{"compound": "Ag3CuPt6Ti2", "space_group": "Cm", "method": "r2SCAN", "calculated density [g cm⁻³]": 14.95, "mean NN distance [Å]": 2.696, "unit-cell parameter a [Å]": 8.084, "b-axis length [Å]": 7.534, "length of lattice vector c [Å]": 6.358, "lattice parameter β (conventional cell) [deg]": 108.5}
{"compound": "Al4GaSc3N8", "space_group": "Cm", "system": "Ti_Sc (site 1 of 3), substitution level 1/6", "method": "vdW-DF-cx", "remark": "doubtful: it includes the strain energy of another functional's geometry", "energy of substitution [eV]": 1.40}
{"compound": "UIr2Si2", "space_group": "I4/mmm", "system": "Hf substituting for U, 1 in 6", "method": "r2SCAN", "average DOS within approximately ±0.4 eV of the Fermi level [states/eV per atom]": 0.418, "spin polarization near the Fermi level [%]": 5.11, "total spin magnetic moment of the cell [μB]": 2.329, "highest spin moment of any atom [μB]": 2.264}
{"compound": "LaNb2Al4", "space_group": "I4/mmm", "method": "PBEsol", "average DOS within approximately ±0.2 eV of the Fermi level [states/eV per atom]": 0.798, "Hill shear modulus [GPa]": 57.52, "modulus of elasticity (Hill average) [GPa]": 146.5, "elastic tensor component C11 [GPa]": 191.2, "elastic tensor component C12 [GPa]": 78.39, "elastic tensor component C13 [GPa]": 70.23}
{"compound": "Ga2InAsSb2", "space_group": "P3m1", "system": "Se_Sb (next to 1 Ga and 3 In), substitution level 1/8", "method": "LDA", "average DOS within approximately ±0.4 eV of the Fermi level [states/eV per atom]": 0.155}
{"compound": "Zn2AuMg5", "space_group": "Fmmm", "method": "MS-PBEl", "average DOS within approximately ±0.4 eV of the Fermi level [states/eV per atom]": 0.309}
{"compound": "ScTiCo2", "system": "(110) film, about 8 Å thick", "method": "PBEsol", "workfunction [eV]": 4.03}
{"compound": "GaY6As2", "system": "(10-10) surface slab, ca. 14 Å thick, in the ordered crystal's own setting, outermost Y sites occupied by Lu", "method": "PBEsol", "average DOS within approximately ±0.2 eV of the Fermi level [states/eV per atom]": 1.256}
{"compound": "CuAuBa2", "space_group": "R3m", "system": "(11-20) facet, 4.5 Å thin film", "method": "PBEsol", "E_surf [J m-2]": 0.58}
{"compound": "Al3Fe4", "system": "(001) surface slab, roughly 10 Å in thickness, corresponding to a {100} face of the cubic parent", "method": "LDA", "workfunction [eV]": 3.87}
{"compound": "Fe2Pt2Ni7", "space_group": "C2/m", "method": "r2SCAN", "calculated density [g cm⁻³]": 11.70, "mean NN distance [Å]": 2.469, "unit-cell parameter a [Å]": 8.091, "b-axis length [Å]": 3.623, "length of lattice vector c [Å]": 9.154, "lattice parameter β (conventional cell) [deg]": 105.0}
{"compound": "Pt4Pd3", "space_group": "Immm", "system": "(010) surface, 5.9 Å film", "method": "PBEsol", "average DOS within approximately ±0.2 eV of the Fermi level [states/eV per atom]": 1.999}